Simulation summary

- Ge1 Ti1 V1 (Pnma, #62), (100)-oriented surface, 13.2 Å thin film: rMS-RPBEl electronic density of states near the Fermi level (within about 0.2 eV) 0.731 states/eV per atom
- Ag1 Cu2 Pt1 (R-3m, #166), (11-20)-oriented surface, 4.1 Å thin film: BEEF-vdW electronic density of states near the Fermi level (within about 0.2 eV) 0.718 states/eV per atom
- Pd1 Zn5 (Amm2, #38): TASK electronic density of states near the Fermi level (within about 0.2 eV) 0.231 states/eV per atom
- Bi2 La2 P1 Sc2 (I4/mmm, #139), (100)-oriented surface, 12.1 Å thin film: hybrid DFT (HSE06) electronic density of states near the Fermi level (within about 0.2 eV) 0.665 states/eV per atom
- Pt12 W1 (Im-3, #204), (001)-oriented surface, 7.4 Å thin film: BLYP electronic density of states near the Fermi level (within about 0.2 eV) 1.172 states/eV per atom
- Ca5RhPd4 (P4/mmm): DFT-PBEsol electronic density of states near the Fermi level (within about 0.2 eV) 0.379 states/eV per atom
- Cu2 Ge1 Te3 (Imm2, #44), (010)-oriented surface, 6.3 Å thin film: DFT-PBEsol electronic density of states near the Fermi level (within about 0.2 eV) 0.363 states/eV per atom
- Fe2 Pd1 Ti3, (110)-oriented film, roughly 8 angstroms thick, using the ordered phase's crystallographic axes, outermost iron atoms replaced by manganese: hybrid DFT (HSE06) electronic density of states near the Fermi level (within about 0.2 eV) 0.512 states/eV per atom
- RhCu4Zn5 (P4/mmm), (110) surface, 8.3 Å film: DFT-PBEsol electronic density of states near the Fermi level (within about 0.2 eV) 0.399 states/eV per atom
- Ag4 Al1 (I4/m, #87), (101)-oriented surface, 10.2 Å thin film: DFT-PBEsol (remark: doubtful) electronic density of states near the Fermi level (within about 0.2 eV) 0.343 states/eV per atom
- RuNi3Cu2 (P3m1), (11-20) surface, 5.1 Å film: hybrid DFT (HSE06) electronic density of states near the Fermi level (within about 0.2 eV) 0.315 states/eV per atom, spin polarization around the Fermi energy -0.28 %, largest single-site spin moment (m_max) 1.664 μ_B
- Fe1 Ti4 (I4/m, #87), (100)-oriented surface, 14.1 Å thin film: hybrid DFT (HSE06) electronic density of states near the Fermi level (within about 0.2 eV) 0.651 states/eV per atom
- ordered Hf2In0.5Ga0.5N (P-6m2, #187), (11-20)-oriented surface, 6.4 Å thin film: DFT (r2SCAN) electronic density of states near the Fermi level (within about 0.2 eV) 0.438 states/eV per atom
- Ag2 W5 (C2/m, #12), (110)-oriented surface, 13.1 Å thin film: hybrid DFT (HSE06) electronic density of states near the Fermi level (within about 0.2 eV) 0.515 states/eV per atom
- Ba1 Cd1, (110)-oriented film, around 9 angstroms thick, outermost barium swapped out for yttrium: hybrid DFT (HSE06) electronic density of states near the Fermi level (within about 0.2 eV) 0.695 states/eV per atom
- RuTlOCl4 (C2/m), sheet, 1 layer: optPBE-vdW (remark: doubtful) electronic density of states near the Fermi level (within about 0.2 eV) 0.440 states/eV per atom
- Ag4 Se5 Sn1 (I4/m, #87), (001)-oriented surface, 8.2 Å thin film: hybrid DFT (HSE06) electronic density of states near the Fermi level (within about 0.2 eV) 0.467 states/eV per atom
- Hg2 O1 Rb4 (C2/m, #12), (010)-oriented surface, 10.7 Å thin film: hybrid DFT (HSE06) electronic density of states near the Fermi level (within about 0.2 eV) 0.465 states/eV per atom
- Ru (R-3m), (11-20) surface, 4.0 Å film: DFT-PBEsol electronic density of states near the Fermi level (within about 0.2 eV) 1.522 states/eV per atom
- Pd2Au4In3 (C2/c), (001) surface, 10.2 Å film: DFT (r2SCAN) electronic density of states near the Fermi level (within about 0.2 eV) 0.276 states/eV per atom
- O3 Sc1 V1 (R-3, #148): AM05 electronic density of states near the Fermi level (within about 0.2 eV) 0.597 states/eV per atom, spin polarization around the Fermi energy 100 %, largest single-site spin moment (m_max) 1.766 μ_B
- Ta2VFe (P4/mmm), (110) surface, 8.7 Å film: DFT (r2SCAN) electronic density of states near the Fermi level (within about 0.2 eV) 0.942 states/eV per atom, spin polarization around the Fermi energy -9.27 %, largest single-site spin moment (m_max) 1.651 μ_B
- O1 Sc2 Zr1 (P6_3/mmc, #194), (10-10)-oriented surface, 13.6 Å thin film: DFT (r2SCAN) electronic density of states near the Fermi level (within about 0.2 eV) 0.927 states/eV per atom
- La1 O3 Ti1 (C2/m, #12): DFT (r2SCAN) electronic density of states near the Fermi level (within about 0.2 eV) 0.239 states/eV per atom
- Al1 Ta6 Ti8 (R-3, #148), (10-11)-oriented surface, 11.8 Å thin film: DFT-PBEsol electronic density of states near the Fermi level (within about 0.2 eV) 1.222 states/eV per atom
- Ba1 Ga3 Mg1, (100)-oriented film, around 14 angstroms thick, outermost gallium swapped out for aluminum: hybrid DFT (HSE06) electronic density of states near the Fermi level (within about 0.2 eV) 0.390 states/eV per atom
- Ag1 Al1 (Pmmn, #59), (001)-oriented surface, 14.2 Å thin film: DFT-PBEsol (remark: doubtful) electronic density of states near the Fermi level (within about 0.2 eV) 0.383 states/eV per atom
- Mg2 Ti1 Zr2 (I4/mmm, #139): hybrid DFT (HSE06) electronic density of states near the Fermi level (within about 0.2 eV) 0.483 states/eV per atom
- Ca2 Ge1 Pd2 (C2/c, #15): rMS-RPBEl electronic density of states near the Fermi level (within about 0.2 eV) 0.496 states/eV per atom
- Bi3 Ni1 (Pnma, #62), (010)-oriented surface, 6.1 Å thin film: DFT-PBEsol (remark: doubtful) electronic density of states near the Fermi level (within about 0.2 eV) 0.469 states/eV per atom
- Hg1 Tl1, (110)-oriented film, around 11 angstroms thick, outermost mercury swapped out for zinc: HSE03 electronic density of states near the Fermi level (within about 0.2 eV) 0.415 states/eV per atom
- Ga6 Sc1 Y2 (P6/mmm, #191): mBEEF electronic density of states near the Fermi level (within about 0.2 eV) 0.439 states/eV per atom